Calculated properties

| formula | symmetry | case | method | total magnetic moment per cell [μB] | largest atomic spin magnetic moment [μB] |
|---|---|---|---|---|---|
| Bi1 Sb3 Te6 | Cm | Ti substitutional on Sb (site 2 of 3), 1 of 9 replaced | LDA | 0.969 | 0.626 |